DFT results

Ca2Ir2O7 (space group Fd-3m), compare: mixture by DFT-PBEsol → V_PBEsol 11.90 Å^3/atom, formation energy calculated with the PBEsol functional -1.714 eV per atom, PBEsol max. site moment 0.14 Bohr magnetons
ScBC (space group Cmcm), compare: mixture by DFT-PBEsol → V_PBEsol 10.47 Å^3/atom, formation energy calculated with the PBEsol functional -0.554 eV per atom